Within r2SCAN, orthorhombic Mn2Pd3 (Cmmm) is found to have a mass density of 9.63 g/cc, an E_hull (compound itself excluded from the hull) of 13 meV/atom, a cohesive energy of 4.24 eV atom⁻¹ and a DOS at the Fermi level of 0.34 per eV per atom.